Simulation summary

sodium bismuthate (NaBiO3) (Pnna)
functional: DFT (r2SCAN)
density: 6.66 g/cm³
energy above competing phases: 12 meV/atom
cohesive energy: 3.64 eV/atom
lab value: NaBiO3 (R-3): density = 6.5 g/cm³ (given as relative density)

AcBC2N2 (P-1)
functional: DFT (r2SCAN)
density: 5.12 g/cm³
energy above competing phases: 368 meV/atom
cohesive energy: 6.38 eV/atom

Hg2SI2 (P3m1)
functional: DFT-PBE
density: 6.46 g/cm³
energy above competing phases: 102 meV/atom
cohesive energy: 1.37 eV/atom

LaZnAs2 (P4/nmm)
functional: DFT (r2SCAN)
density: 6.59 g/cm³
energy above competing phases: 134 meV/atom
cohesive energy: 3.70 eV/atom
states at Fermi level: 0.30 per eV per atom

RbNaCdSe2 (I-4m2)
functional: r²SCAN+rVV10
density: 4.41 g/cm³
energy above competing phases: 14 meV/atom
cohesive energy: 2.85 eV/atom

Ta3O7F (Cmmm)
functional: DFT (r2SCAN)
density: 8.44 g/cm³
energy above competing phases: -15 meV/atom
cohesive energy: 7.22 eV/atom

sodium cuprate(III) (NaCuO2) (C2/m)
functional: DFT-PBE
density: 4.03 g/cm³
energy above competing phases: 9 meV/atom
cohesive energy: 3.70 eV/atom

monoclinic lithium manganese(III) oxide
functional: DFT-PBE
density: 4.11 g/cm³
energy above competing phases: 8 meV/atom
cohesive energy: 4.80 eV/atom
lab value: LiMnO2 (orthorhombic, Pmmn): density = 4.2 g/cm³

RbCr4O8 (I4/m)
functional: r²SCAN+U
density: 4.90 g/cm³
energy above competing phases: 19 meV/atom
states at Fermi level: 0.21 per eV per atom

ScBeSi (P6_3/mmc)
functional: DFT (r2SCAN)
density: 3.02 g/cm³
cohesive energy: 4.80 eV/atom
states at Fermi level: 0.42 per eV per atom

CuSi2P3 (Cmc21)
functional: DFT (r2SCAN)
density: 3.30 g/cm³
energy above competing phases: 38 meV/atom
cohesive energy: 4.14 eV/atom
states at Fermi level: 0.11 per eV per atom

Lu5Os7Ge6 (Amm2)
functional: DFT (r2SCAN)
density: 14.50 g/cm³
energy above competing phases: 104 meV/atom
cohesive energy: 6.08 eV/atom
states at Fermi level: 0.41 per eV per atom

KAuHfTe3 (P21/m)
functional: DFT (r2SCAN)
density: 7.16 g/cm³
energy above competing phases: -5 meV/atom
cohesive energy: 3.79 eV/atom

YBiCl6 (P2_1/m)
functional: r²SCAN+rVV10
density: 4.40 g/cm³
energy above competing phases: 24 meV/atom
cohesive energy: 3.78 eV/atom

NaIrO3 (Fd-3m)
functional: DFT-PBE
density: 6.70 g/cm³
energy above competing phases: 15 meV/atom
cohesive energy: 4.61 eV/atom
states at Fermi level: 0.80 per eV per atom

SbSe2I7 (P2_1/m)
functional: r²SCAN+D4
density: 4.91 g/cm³
energy above competing phases: 82 meV/atom

Ba2Ca3AuBi3 (P63/mcm), no spin
functional: DFT (r2SCAN)
density: 6.44 g/cm³
cohesive energy: 3.33 eV/atom
states at Fermi level: 0.07 per eV per atom

potassium hexachloromolybdate(IV) (K2MoCl6) (Fm-3m)
functional: DFT-PBE
density: 2.53 g/cm³
energy above competing phases: -40 meV/atom
cohesive energy: 3.29 eV/atom
states at Fermi level: 0.81 per eV per atom

ZrGeF6 (R3)
functional: DFT (r2SCAN)
density: 3.42 g/cm³
energy above competing phases: 103 meV/atom
cohesive energy: 5.10 eV/atom

TlAl3Te5 (R3m)
functional: DFT (r2SCAN)
density: 4.99 g/cm³
energy above competing phases: 93 meV/atom
cohesive energy: 3.16 eV/atom

iron oxyhydroxide (FeO(OH)) (Pna2_1)
functional: DFT-PBE
density: 2.70 g/cm³
energy above competing phases: 71 meV/atom
cohesive energy: 4.48 eV/atom
lab value: FeO(OH) (goethite, Pnma): density = 4.4 g/cm³ (specific gravity of mineral)

ZnMnTaVO6 (R3)
functional: DFT (r2SCAN)
density: 6.88 g/cm³
cohesive energy: 5.88 eV/atom

Mn3CoSi (P2_13)
functional: r²SCAN+rVV10
density: 6.84 g/cm³
cohesive energy: 4.34 eV/atom
states at Fermi level: 0.50 per eV per atom

lanthanum ditelluride (LaTe2) (Pnma)
functional: DFT-PBE
density: 6.72 g/cm³
energy above competing phases: 130 meV/atom
cohesive energy: 4.29 eV/atom
states at Fermi level: 0.97 per eV per atom
lab value: LaTe2 (Fe2As structure, P4/nmm): density = 6.82 g/cm³